Computed values

We ran DFT (r2SCAN) on ordered CsPbBr2.5Cl0.5 (I4/mmm) and found that its average electron effective mass is 0.23 m0.
We ran WC on Ag3 Al12 Au1 (Im-3m) (remark: doubtful: it includes the strain energy of another functional's geometry) and found that its mixing enthalpy with respect to Pm-3m Al3Ag and Pm-3m Al3Au is 1.422 meV per atom.
We ran DFT-PBEsol on NaLaHfZrO6 (I-4) (remark: doubtful: it includes the strain energy of another functional's geometry) and found that its mixing enthalpy with respect to I-42m NaLaHf2O6 and I-42m NaLaZr2O6 is -0.037 meV per atom.
We ran r2SCAN+D3(BJ)-ATM on Nb1 S6 Ta1 W1 (Cm) and found that its computed VBM–CBM gap is 0.00 eV.
When a neutral tellurium-on-selenium antisite in ordered CdSe0.5Te0.5 (P-4m2) (32-atom supercell) is calculated with DFT (LDA), the computed max. energy gap near EF is 0.363 eV and the computed energy separation between the highest filled and lowest empty states is 0.363 eV.
We ran DFT-PBE on a neutral Te-on-Zn antisite in ZnTe (I-4m2) (under -1% of biaxial strain in the (001) plane, 32-atom cell) and found that its average displacement of first-nearest-neighbor atoms away from the defect site is 0.300 Å and its greatest distance moved by any host atom is 0.429 Å.
When BeCo (Pm-3m) is calculated with DFT (LDA), the DOS near EF (about ±0.4 eV) is 1.046 states/eV per atom, the spin polarisation near the Fermi level is -28.15 % and the maximum site-projected spin moment is 0.336 μB.
When a neutral tellurium monovacancy (next to 3 W) in ordered W0.5Mo0.5Te2 (P-6m2) (supercell size: 24 atoms, reference: pure elements) is calculated with DFT (LDA) (remark: doubtful: it includes the strain energy of another functional's geometry), the E_form is 3.16 eV.